Calculated properties

formula  space group  system  functional  remark  result  lab value
ordered Ga$_{0.25}$Al$_{0.75}$P$_{0.75}$Sb$_{0.25}$  Pmm2, orthorhombic  constrained to the GaAl$_{3}$P$_{3}$As lattice  r2SCAN meta-GGA  -  calculated band gap 0.89 eV  -
MoTi  Pm$\bar{3}$m, cubic  -  DFT (PBEsol)  -  volume 15.3 Å³/atom  -
La$_{6}$SbAs$_{3}$Se$_{2}$  C2, monoclinic  -  r2SCAN meta-GGA  -  energy of formation -1.97 eV/atom  -
ScAgZnAl  F$\bar{4}$3m, cubic  -  DFT (PBEsol)  -  Poisson's ratio (Hill average) 0.334; longitudinal speed of sound in a polycrystal 4.957 km/s; transverse speed of sound in a polycrystal 2.477 km/s; elastic Debye temperature 324.5 K  -
CrB-type YGe  -  +0.8% biaxial strain parallel to (001)  PET-OMAD-S (machine-learned potential)  -  lowest optical phonon at the zone centre (negative if imaginary) 101.0 cm⁻¹  -
ordered Ge$_{0.7}$Si$_{0.3}$  R3m, rhombohedral  under biaxial strain of +2.4% in the (11$\bar{2}$0) plane, other dimensions fixed  Tersoff (force field)  -  lowest optical phonon at the zone centre (negative if imaginary) 65.11 cm⁻¹  -
LaTiPd$_{2}$Zn  I$\bar{4}$m2, tetragonal  -  SevenNet-l3i5 (machine-learned potential)  -  bulk modulus 97 GPa  -
YScZn$_{2}$  P4/mmm, tetragonal  -  DFT (PBEsol)  -  bulk modulus 74 GPa  -
Cs$_{2}$Y$_{2}$CaMgSe$_{6}$  Amm2, orthorhombic  -  DFT (PBEsol)  -  calculated smallest direct gap 2.407 eV  -
BaPdF$_{6}$  Fm$\bar{3}$m, cubic  -  DFT (PBEsol)  -  calculated smallest direct gap 2.137 eV  -
MgSnF$_{6}$  R$\bar{3}$, rhombohedral  -  r2SCAN meta-GGA  -  density 4.699 g/cm³; mean distance to the nearest neighbour 2.026 Å; lattice constant a 6.677 Å; lattice constant c 7.057 Å; mean distance from the Mg site to its 12 nearest neighbours 2.573 Å  -
Rb2LiIrBr6  P-3m1  -2.4% biaxial strain in the (11-20) plane  rev-vdW-DF2  -  volume 28.7 Å³/atom  -
MgCd3SeTe3  Cm  -  WC  -  mean electron mass 0.08 m_e  -
VWIrAu  Pmmm  -  r2SCAN+rVV10  -  energy of formation -0.04 eV/atom  -
Cd$_{2}$MgSTe$_{2}$  I$\bar{4}$m2, tetragonal  -  rSCAN  -  calculated band gap 1.56 eV  -
TiNb$_{2}$Pt  P4$_{2}$/mmc, tetragonal  -  DFT (PBEsol)  -  bulk modulus 209 GPa  -
HfSn$_{2}$S$_{5}$Se  P3m1, trigonal  -  optPBE-vdW  -  volume 24.5 Å³/atom  -
Co3Ag2Ru3  P3m1  on the lattice of Co3Ag2Cu3  r2SCAN meta-GGA  -  density of states within about 0.2 eV of the Fermi level 0.835 states/eV per atom; spin polarisation near the Fermi level 0.25 %; largest spin moment on one atom 2.047 μB  -
Zn$_{6}$SeS$_{5}$  P31m, trigonal  -  DFT (PBEsol)  -  volume 19.7 Å³/atom  -
Cs$_{3}$FCl$_{2}$  P$\bar{3}$m1, trigonal  -  HSE06 hybrid DFT  -  energy of formation -2.26 eV/atom  -
ordered MgSe$_{0.5}$Te$_{0.5}$  I$\bar{4}$2d, tetragonal  -1.2% biaxial strain parallel to (001)  r2SCAN meta-GGA  without LO-TO splitting  top optical phonon 311 cm-1  -
B2 RhGa  Pm$\bar{3}$m, cubic  -  r2SCAN meta-GGA  -  calculated band gap 0.00 eV  -
BaSrMgMoO$_{6}$  F$\bar{4}$3m, cubic  10 GPa  DD-r2SCANH  -  calculated band gap 4.27 eV  -
rhombohedral graphite (C)  R$\bar{3}$m, rhombohedral  1 GPa  r2SCAN+rVV10  without LO-TO splitting  top optical phonon 1597 cm-1  C (diamond, Fd-3m) at ambient pressure: highest zone-centre phonon 1332 cm⁻¹ (single crystal, Raman)